Computed values

According to r2SCAN meta-GGA, an In atom (bonded to 5 O; to 6 O without the defect; 2.83 Å from the defect) at an O vacancy with one H 3.4 Å away (charge -1; as H on metal; the missing O was bonded to 2 In, 1 Ga and 1 Zn; the metals nearest to the vacant site are In at 1.5 Å, In at 1.8 Å, In at 2.6 Å, In at 2.8 Å and Ga at 3.4 Å) in a-InGaZnO (In:Ga:Zn = 2:3:1) (remark: not checked against measurements; a learned potential made the glass; metals trap two of the electrons, and in HSE06 such forms are almost never as stable as charge +1; without the cell's charged background, about 0.2 eV higher per unit of positive charge; with the core hole its sign may differ) has an initial-state In 1s binding-energy shift (relative to its element's mean in the defect-free film) of 0.12 eV and an initial-state In 1s binding-energy shift (relative to the same atom without the defect) of 0.23 eV. According to HSE06 on r2SCAN geometries, a Zn atom (neighbours O at 1.95, 2.05, 2.05 and 2.19 Å; H at 1.89 Å; nearest metal In at 3.06 Å; 1.89 Å from the defect) at an O vacancy holding one H (charge +1; as H on metal; the missing O was bonded to 3 In and 1 Zn; nearest metals In at 1.8 Å, In at 2.0 Å, Zn at 2.2 Å, In at 2.4 Å and In at 3.4 Å) in amorphous indium-zinc oxide (5:1 In:Zn) (remark: such values missed their lab check; a learned potential made the glass; includes a lasting rearrangement of the glass) has a quadrupole coupling C_Q of ⁶⁷Zn of 15.4 MHz and a field-gradient asymmetry η of 0.82. At the RPBE//rev-vdW-DF2 level, the reaction Ni(iPr-dad)2(g) + 1/2 [AlCl3]2(g) + 3/2 H2(g) → NiAl(s) + 2 iPr-dad(g) + 3 HCl(g) (iPr-dad: 1,4-diisopropyl-1,4-diazabutadiene) (remark: this method missed its lab check, putting depositions too far uphill) shows an electronic reaction energy of 1.77 eV, a reaction free energy with each gas at 1 bar (200 °C) of -0.11 eV, a reaction free energy with each gas at 1 bar (300 °C) of -0.48 eV and a reaction free energy with each gas at 1 bar (400 °C) of -0.85 eV. At the r2SCAN meta-GGA level, an O atom (bonded to 3 Ga and 1 Zn; 2.73 Å from the defect) at interstitial H (charge -1; as H on metal; nearest metals Ga at 1.6 Å, Zn at 2.0 Å, Ga at 3.1 Å, Zn at 3.1 Å and Zn at 3.2 Å) in amorphous gallium-zinc oxide (5:1 Ga:Zn) (remark: not checked against measurements; a learned potential made the glass; usually not the lowest form at this charge; includes a lasting rearrangement of the glass; without the cell's charged background, about 0.2 eV higher per unit of positive charge; with the core hole its sign may differ) shows an initial-state O 1s binding-energy shift (relative to its element's mean in the defect-free film) of -0.13 eV and an initial-state O 1s binding-energy shift (relative to the same atom without the defect) of -0.19 eV. According to r2SCAN with HSE06 band edges, Ag on Al's site in YAl3N4 [Cm] (an ordered alloy, on the 2a site with 4 N neighbours at a mean 1.96 Å) (remark: less sure for a partly filled d or f shell; the host's gap may be too narrow) has a transition level above valence band (0/-1) of 1.09 eV, a transition level below conduction band (0/-1) of 2.62 eV, a transition level above valence band (-1/-2) of 1.57 eV and a transition level below conduction band (-1/-2) of 2.14 eV. At the r2SCAN meta-GGA level, an O atom (bonded to 1 In and 3 Zn; 2.94 Å from the defect) at interstitial H (charge -1; as H on metal; nearest metals Zn at 1.7 Å, In at 1.9 Å, Zn at 2.9 Å, Zn at 3.3 Å and Zn at 3.4 Å) in amorphous indium-zinc oxide (1:1 In:Zn) (remark: such values missed their lab check; a learned potential made the glass; usually not the lowest form at this charge; includes a lasting rearrangement of the glass) shows a quadrupole coupling C_Q of ¹⁷O of -2.30 MHz and a field-gradient asymmetry η of 0.62. According to RPBE//rev-vdW-DF2, PH$_{3}$ adsorbed on the Rh (100) facet (remark: the same calculation in rev-vdW-DF2 missed its lab check) has an adsorption energy (negative if bound) of -1.19 eV. According to G0W0@ωB97X-D3(BJ)//ωB97X-D3(BJ), gaseous IrH(CO) (name: carbonylhydridoiridium) (remark: not checked against measurements) has a binding energy of occupied level 1 (counted from the highest, with levels of like energy grouped) of 8.0 eV, a binding energy of occupied level 2 (counted from the highest, with levels of like energy grouped) of 8.6 eV, a binding energy of occupied level 3 (counted from the highest, with levels of like energy grouped) of 9.5 eV, a binding energy of occupied level 4 (counted from the highest, with levels of like energy grouped) of 10.2 eV, a binding energy of occupied level 5 (counted from the highest, with levels of like energy grouped) of 12.9 eV and a binding energy of occupied level 6 (counted from the highest, with levels of like energy grouped) of 15.4 eV.